First-principles data

Formula	Space group	System	Theory	Result	experiment
rocksalt PbS	-	-	PBE	formation energy -0.56 eV per atom	formation enthalpy -100 kJ/mol (298 K)
trigonal K$_3$BrI$_2$(10-10)	P-3m1, trigonal	17.2 Å film	PBE	mean distance to the nearest neighbour 3.373 Å; distance between the film's outermost nuclei 16.32 Å; shortest distance between two atoms 3.135 Å	-